| crystal | space group | theory | remark | formation enthalpy [eV atom⁻¹] | measured |
|---|---|---|---|---|---|
| Sc₂Cd₂C | No. 166 | PBEsol | - | -0.39 | - |
| MgAgInTe₃ | No. 8 | SCAN | doubtful: it includes the strain energy of another functional's geometry | -0.52 | - |
| CdBi₄Sb₄Se | No. 160 | PBEsol | doubtful: it relaxed to a cell whose proportions differ from the given one's by over 8% | 0.05 | - |
| In3GaAlAs5 | Cm | LDA | - | -0.28 | - |
| NbWGeC₃ | No. 156 | PBEsol | - | 0.44 | - |
| AlPd₂Ga | No. 63 | PET-OMat-S (machine-learned potential) | - | -0.71 | - |
| Be2Sn2PAs3 | C2 | HSE06 | - | -0.27 | - |
| TaCuCo₄ | No. 216 | HSE06 | - | -0.02 | - |
| Li3AsSe4 | P-43m | r2SCAN | - | -0.80 | - |
| PtRhSi | No. 216 | TM | - | -0.80 | - |
| Ag₂GeMoN₄ | No. 82 | r2SCAN+rVV10 | - | 0.06 | - |
| Na₂YLiI₅Br | No. 1 | r2SCAN+D3(BJ)-ATM | - | -1.80 | - |
| MoPt₂Ag | No. 123 | RPA@r2SCAN | doubtful: it includes the strain energy of another functional's geometry | -0.23 | - |
| BaPdO₃ | No. 194 | r2SCAN | - | -1.64 | - |
| ScAlO₂Cl₂ | No. 25 | r2SCAN+rVV10 | doubtful: it includes the strain energy of another functional's geometry | -2.96 | - |
| ZrTi₂ZnIn₂ | No. 139 | PET-OMat-S (machine-learned potential) | - | -0.21 | - |
| zirconium silicate | No. 186 | optPBE-vdW | - | -3.14 | ZrSiO4 (phase not stated): formation enthalpy = -2033.4 kJ/mol, or -3.5125 eV/atom (298 K) |
| Ca₂SeH₂ | No. 139 | BEEF-vdW | - | -1.13 | - |
| RhLiCu₄ | No. 216 | HSE06 | - | 0.04 | - |
| BaAg₂Si₂ | No. 139 | r2SCAN-L | - | -0.24 | - |
| CuAsSe | No. 164 | LDA | doubtful: it includes the strain energy of another functional's geometry | -0.04 | - |
| Ti₂PtCuAl₄ | No. 38 | TM | doubtful: it includes the strain energy of another functional's geometry | -0.48 | - |
| LiRhTe2 | P-3m1 | r2SCAN | - | -0.71 | - |
| PtAu₂In | No. 123 | HSE06 | doubtful: it includes the strain energy of another functional's geometry | -0.27 | - |
| Rb₂YScS₄ | No. 164 | PET-OMat-S (machine-learned potential) | - | -1.79 | - |
| Sr₂PbSnO | No. 123 | MACE-MPA-0 (machine-learned potential) | - | -1.24 | - |
| ZrAuGa | F-43m | PBEsol | - | -0.59 | - |
| YTa₂Si₂C | No. 123 | SevenNet-l3i5 (machine-learned potential) | - | -0.58 | - |
| LaCd₅ | No. 191 | PBEsol | - | -0.24 | - |
| TiMoSi4C6 | Pmm2 | PBEsol | - | -0.04 | - |
| NbNi₂ | No. 71 | HSE06 | doubtful: it includes the strain energy of another functional's geometry | -0.18 | - |
| WNb2Si2 | P4/mbm | AM05 | - | -0.57 | - |